Crystal & Symmetry & Method & Result \\
\hline
orthorhombic Co$_{3}$Ga$_{2}$Ge$_{2}$ & Immm, orthorhombic & r2SCAN & minimum optical phonon frequency ω$_{min}$ at the Γ point (imaginary modes negative) 95.98 1/cm \\
HfZr3O8 & P2/m & r2SCAN & mean distance d$_{avg}$ of the 6 nearest atoms from the Zr site 2.105 Å \\